DFT results

When NiAu3 in P4/mmm is calculated with MACE-MPA-0 (machine-learned potential), the volume is 16.3 Å³ per atom.

We ran LDA on NbScCa2O6 in Fm-3m and found that its computed smallest direct gap is 2.651 eV.

We ran PET-OMat-S (machine-learned potential) on MoW2VSi8 in Pmmm and found that its lowest optical phonon at the zone centre (negative if imaginary) is 139.4 cm⁻¹.

When PdSrF6 in Fm-3m (ε_biax = +2% in the (001) plane) is calculated with r²SCAN, the computed band gap is 2.62 eV.